Computed values

- an extra Ag atom in phosphosilicate glass with one P to eight Si, mean over cells' lowest sites: r²SCAN+rVV10 on r²SCAN geometries (remark: not checked against measurements; the glass is a bond-switching model; charge or spin leaves the guest in some cells; inside a band) (+/2+) thermodynamic transition level above the valence band edge -0.79 eV
- single Al adatom on the Ag(110) surface: r²SCAN+rVV10 adatom–Ag bond length (shortest) at the most stable site 2.60 angstrom, z_ad − z_top(clean) at the lowest-energy site 1.09 angstrom, Bader charge in the most favourable adsorption site 0.85 e, absolute value of the Hirshfeld-projected spin moment on the adatom, most stable site 0.00 μB
- V_P near the HfO2/InP(001) interface with In termination, 2.0 Å into the InP from interface 2, the lower cation-terminated (001) face of InP against HfO2, at a site bonded to 4 In: TASK (remark: one site in one model; one charge is only metastable; the defect moves or rebonds away from this site; includes a wider rearrangement of the stack; not converged with the cell's size; the same calculation in HSE06 missed its lab check) ε(-3/-4) − E_VBM, InP 2.22 eV
- amorphous Ga-Zn oxide (Ga:Zn = 5:1), Zn atom (bonded to 4 O; 3.64 Å from the defect) at interstitial H (charge -1; as a hydroxyl; nearest metals Ga at 2.3 Å, Ga at 2.3 Å, Zn at 3.0 Å, Ga at 3.0 Å and Ga at 3.1 Å): LAK on r²SCAN geometries (remark: such values missed their lab check; a learned potential made the glass; the structure isn't a minimum in HSE06; metals trap two of the electrons) ⁶⁷Zn NQCC (C_Q) 23.6 MHz
- a-SiO2 surface at a coverage of 4.1 OH/nm², band of the Si-O stretch of OH bonded to Si (one mode per cell) at the reacting site after the step O-H* + SiPh(OMe)3 → O-SiPh(OMe)2* + MeOH, supercell cross-section 1.5 nm²: r²SCAN+rVV10 (remark: such values missed their lab check in r2SCAN+rVV10; one small patch, and a learned potential made the glass; the product may have lower forms) harmonic vibrational frequency 967 cm⁻¹, vibrational wavenumber in the harmonic approximation with hydrogen exchanged for deuterium 979 cm⁻¹
- B2Nb in No. 191, H interstitial migration, slowest axis [001], without tunneling correction: r²SCAN + harmonic transition-state theory (remark: not checked against measurements; the real crystal is probably full of vacancies, unlike this ideal one; most of the impurity would be trapped at vacancies, so a measured diffusivity would be lower) log10 of the diffusion coefficient in m²/s at 100 °C -22.0, log10 of the diffusion coefficient in m²/s at 400 °C -14.8, log10 of the diffusion coefficient in m²/s at 800 °C -11.4, diffusion activation energy Q (from the slope of the Arrhenius plot at 400 °C) 1.20 eV, log10 of the diffusion pre-exponential factor D_0 (m²/s) at 400 °C -5.8
- zinc-blende GeSi, Ag on the Si site, an ordered alloy, charge -1, spin 1, about C3v symmetry, nucleus: Ge with 4 Si at 2.39 to 2.40 Å, 6.12 Å from the atom with the most spin, mean of 3 alike: PBEsol on HSE06 geometries (remark: the ground state is unsure) site spin magnetisation (Voronoi-cell integration) 0.020 electrons
- MoS2, S primary knock-on atom (PKA), 2H polytype, 3 Mo bonds, 150-atom cell, 0 K, lattice relaxed with r2SCAN+rVV10, recoil direction [0.8 -1 0.2 -0.14], 60° from a bond, straight path passing 1.4 Å from the S atom 2.8 Å ahead, single trajectory, initial kinetic energy 13.1 eV: RPBE on r²SCAN geometries (remark: not checked against measurements) maximum potential energy along the trajectory relative to the perfect crystal 9.99 eV
- an As vacancy near the interface of Al2O3 on Ga-terminated GaAs(001), 1.7 Å into the GaAs from interface 1, the upper cation-terminated (001) face of GaAs against Al2O3: DFT-HSE06 (remark: one site in one model; one charge is only metastable; includes a wider rearrangement of the stack; this method missed its lab check) ε(+3/+1) − E_VBM, GaAs -0.02 eV, ε(+2/+1) − E_VBM, GaAs -0.27 eV
- interstitially incorporated Rh in amorphous MgAl2O4, cell average, taking the minimum-energy configuration from each cell: DFT-r2SCAN (remark: not checked against measurements; a learned potential made the glass) (2+/3+) thermodynamic transition level above the valence band edge 0.78 eV, (+/2+) thermodynamic transition level above the valence band edge 1.47 eV, (0/+) thermodynamic transition level above the valence band edge 2.52 eV, (−/0) thermodynamic transition level above the valence band edge 2.81 eV
- amorphous indium gallium zinc oxide with an atomic ratio of In:Ga:Zn = 5:1:6, Zn atom (bonded to 4 O; 3.37 Å from the defect) at an O vacancy holding one H (charge +1; as H on metal; the missing O was bonded to 3 In and 1 Ga; nearest metals Ga at 1.7 Å, In at 2.4 Å, In at 2.4 Å, In at 2.8 Å and Zn at 3.5 Å): LAK on r²SCAN geometries (remark: such values missed their lab check; a learned potential made the glass) ⁶⁷Zn NQCC (C_Q) 18.6 MHz
- 4H-CSi, Be on the C site, 4H polytype, charge +1, spin 3/2, on the quasi-cubic site of C, about C3v symmetry, nucleus: Si with 4 C at 1.87 to 1.89 Å, 4.79 Å from the atom with the most spin, mean of 6 alike: PBEsol on HSE06 geometries (remark: this charge is never the stable one; the isotropic part lacks core polarization) ²⁹Si isotropic hyperfine coupling constant -3.43 MHz, b(²⁹Si) (A∥ = a + 2b) -0.94 MHz
- amorphous ZrF4, reaction Zr* + 4 F* + 3 Hhfac(g) → Zr vacancy + ZrF(hfac)3(g) + 3 HF(g) at a top Zr atom (originally bonded to 6 F), 1.39 nm² cell: r²SCAN+rVV10 (remark: this method missed its lab check on which materials etch; one site of one small amorphous model) energy of the overall reaction per atom removed 2.46 eV
- Ni impurity in a Σ3 [1-10](112) symmetric tilt boundary of FCC Rh, substitutional (Rh replaced), solute loading 2.83 atoms per nm²: PBEsol + Landauer transport (remark: the same calculation in r2SCAN missed its lab check on pure metals' clean boundaries; the functionals differ widely on the added resistance; what a magnetic solute adds depends strongly on the functional; the functionals differ on the solute's moment; may not be converged; its magnetic state is unsure) RA_doped − RA_clean 0.026 fΩ m², ASR (area-specific resistance) 0.411 fΩ m², average electron reflection coefficient 48.6 %, Landauer G/A 1.182 ×10¹⁵ S/m²
- adsorbed AlH(CH3)Cl on Al/Ru-terminated RuAl(110): r²SCAN+rVV10//rev-vdW-DF2 (remark: the same calculation in rev-vdW-DF2 missed its lab check; the slab's lower magnetic state isn't used) binding energy to the surface (negative if bound) -3.28 eV, formation energy taking Al(s), CH4(g), HCl(g) and H2(g) as the reference states -3.23 eV
- (110) MgF2, reaction Mg(OiPr)2* → Mg vacancy + Mg(OiPr)2(g) at a top Mg atom (originally bonded to 5 F), 1.58 nm^2 surface supercell: r²SCAN+rVV10 (remark: not checked against measurements; a state may be metastable) E_des of the etch product 5.97 eV
- low-k organosilicate glass (SiCOH) with a 1:3 CH3:Si ratio (Si30C10O55H30 supercell), reaction Si-O + CH3OH → Si-OCH3 + H-O of one molecule with one Si-O bond, reaction product at one 1.63 Å bond chosen for a low-energy saddle point, where the attacked Si had 4 O neighbours and the leaving O had 2 Si, its other bond lying at 126° to this one: r²SCAN+rVV10 (remark: the glass is a bond-switching model) distance between the attacked Si and the leaving O 2.73 angstrom, distance between the attacked Si and the O of the molecule 1.64 angstrom, distance between the attacking molecule's oxygen and the transferring hydrogen 1.64 angstrom, separation between the departing oxygen and the hydrogen being transferred 0.98 angstrom
- gaseous RuH2, name: ruthenium dihydride: G0W0@ωB97X-D3(BJ)//ωB97X-D3(BJ) (remark: not checked against measurements) ionization energy of occupied level 1, counted from the highest, degenerate levels grouped 8.1 eV, ionization energy of occupied level 2, counted from the highest, degenerate levels grouped 8.5 eV, ionization energy of occupied level 3, counted from the highest, degenerate levels grouped 9.1 eV, ionization energy of occupied level 4, counted from the highest, degenerate levels grouped 9.8 eV, ionization energy of occupied level 5, counted from the highest, degenerate levels grouped 10.8 eV, ionization energy of occupied level 6, counted from the highest, degenerate levels grouped 11.0 eV
- a free-standing (010) film of 6 cation layers cut from polar orthorhombic (Pca21) Hf0.5Zr0.5O2, polar axis c, Hf and Zr in alternate planes, with 1 HCl taken up on each face per 27 Å² cell: HSE06 on r²SCAN+rVV10 geometries (remark: not checked against measurements; the bare film is only metastable) ΔE per adsorbed HCl with respect to the clean film (negative when adsorption is favored) -1.886 eV
- W-doped cubic SrTiO3 (Pm-3m) with 6.25% of the Ti sites substituted (1.0×10²¹ cm⁻³), periodically repeated neutral dopants, lattice constants fixed at the undoped r2SCAN values, no SOC: TASK on r²SCAN geometries (remark: not checked against measurements) v_doped/v_undoped (band velocity at the Fermi surface, supercell folding corrected) 1.03, spectral weight of the band crossing E_F after unfolding 73 %, projection of the band onto W atoms at the Fermi surface 8.9 %, fraction of the band on the replaced host atom prior to doping, at the Fermi surface 6.1 %
- amorphous indium gallium zinc oxide with an atomic ratio of In:Ga:Zn = 1:3:6, O atom (bonded to 1 In and 3 Zn; 3.55 Å from the defect) at interstitial H (charge -1; as H on metal; nearest metals Zn at 1.7 Å, Zn at 1.9 Å, Zn at 2.0 Å, Zn at 3.1 Å and Zn at 3.4 Å): HSE06 on r²SCAN geometries (remark: such values missed their lab check; a learned potential made the glass; usually not the lowest form at this charge; includes a lasting rearrangement of the glass) C_Q (e²qQ/h) of ¹⁷O 4.57 MHz
- S3SeZn4 in No. 215, Cl in an interstitial position, chemically ordered alloy: DFT-HSE06 Cl–Zn nearest-neighbour bond length for charge -1 2.35 angstrom
- gaseous Mn(iPr-amd)2, name: bis(N,N'-diisopropylacetamidinato)manganese: ωB97M-V//ωB97X-D3(BJ) (remark: spin-contaminated) energy change of the cation on relaxation from the neutral geometry -0.84 eV
- InGaZnO4 in P2/m, Li on Zn's site next to Sn on In's site, with its cations ordered, on the In site with 6 O neighbours at a mean 2.19 Å, net spin 2 μB at charge +2 and 1 μB at charge +1: DD-r²SCAN (remark: the pair isn't bound at some charges; such values missed their lab check) effective phonon energy ħΩ in charge state +2, along the +2/+1 configuration coordinate 29 meV, Franck–Condon shift d_FC in charge state +1, from the geometry of charge state +2 1.33 eV, Huang–Rhys factor in charge state +1, starting from the geometry of charge state +2 36, effective phonon energy ħΩ in charge state +1, along the +2/+1 configuration coordinate 33 meV, emission linewidth at 0 K for electron capture by the +2 charge state 0.54 eV
- dissociation of adsorbed HF into adsorbed F and H on the Si-terminated (112) surface of tetragonal MoSi2 precovered with 16.9 F per nm², cell cross-section 1.24 nm^2: harmonic transition-state theory on r²SCAN+rVV10//rev-vdW-DF2 (remark: the same calculation in rev-vdW-DF2 missed its lab check on clean surfaces' barriers; the surface itself rearranges; the layer has a lower arrangement that the search missed; the barrier may be too high, as the path starts above the reactants' lowest state; the layer rearranges into a higher form than its reference, and a lower one may exist; may include a further rebuilding of the surface) log10(k_f/s⁻¹) at 200 °C 2.7, log10(k_f/s⁻¹) at 300 °C 4.2, log10(k_f/s⁻¹) at 400 °C 5.2
- amorphous InZnO_x (In/Zn = 5/1), In atom (bonded to 5 O; 2.80 Å from the defect) at interstitial H (charge -1; as a hydroxyl; nearest metals Zn at 2.5 Å, Zn at 2.6 Å, In at 2.7 Å, In at 2.7 Å and In at 2.8 Å): LAK on r²SCAN geometries (remark: such values missed their lab check, which had only other elements; a learned potential made the glass; it may ionize in a larger cell; metals trap two of the electrons, and in HSE06 such forms are almost never as stable as charge +1) ¹¹⁵In nuclear quadrupole coupling constant (C_Q) -302 MHz
- orthorhombic Sb2Se3 in Pnma, K on Sb's site, on the 4c site with 6 Se neighbours at a mean 2.95 Å, with the pure elements as reservoirs: r²SCAN+rVV10 with HSE06 band edges (remark: not checked against measurements) formation energy with the Fermi level at midgap -1.58 eV, favoured charge state with the Fermi energy at the middle of the band gap -2 e
- bare TiC(100), ordered monolayer of the thiol C10H5F17S (R-SH → RS* + ½ H2, R = 1H,1H,2H,2H-perfluorodecyl), 3.57 molecules per nm², 2 per cell: BEEF-vdW on rev-vdW-DF2 geometries (remark: not checked against measurements) ΔE_rxn per molecule (vs uncoated surface + gas, negative if favourable) -1.34 eV, work function of the bare surface 4.63 eV
- IrO2 in No. 136, In interstitial migration: optB86b-vdW on r²SCAN geometries (remark: not checked against measurements; a structure wasn't relaxed in its final electronic state) formation energy of the highest transition state for In migration, referenced to bulk In 4.52 eV
- initially clean diamond(100)-(2×1) with symmetric dimers after adsorption of 19.8 Cl atoms per nm², reaction Cl(g) → Cl(surface), 1.01 nm^2 surface supercell: r²SCAN+rVV10 (remark: this method missed its lab check on metals; a rebuilt layer, which a real surface needn't reach; r2SCAN+rVV10's magnetism here may be an artefact) mean reaction energy between zero coverage and this coverage -2.10 eV
- Zr on Si's site near the interface of Hf0.5Zr0.5O2/SiO2 on Si(001), 2.5 Å into the amorphous SiO2 from interface 4, the lower (001) face of Si against SiO2, at a site bonded to 4 O, Fermi level at the VBM of Si, against hcp Zr and Si: DFT-HSE06 (remark: one site in one model; a hybrid's energy for a metal is a doubtful reference; not checked against measurements) defect formation energy in charge state 0 -1.25 eV
- AlN, Zn–H complex (Zn_Al–H_i), charge -1, spin 1/2, about Cs symmetry, nucleus: N with 3 Al at 1.84 to 1.88 Å, 1 Zn at 2.04 Å and 1 H at 2.07 Å, 2.07 Å from the atom with the most spin, mean of 2 alike: DFT-HSE06 (remark: this charge is never the stable one) ¹⁴N A-tensor eigenvalue of smallest magnitude 13.5 MHz, intermediate-magnitude principal value of the ¹⁴N hyperfine tensor 13.6 MHz, A(¹⁴N) principal value (largest in magnitude) 26.8 MHz, core contribution to A_iso(¹⁴N) -4.01 MHz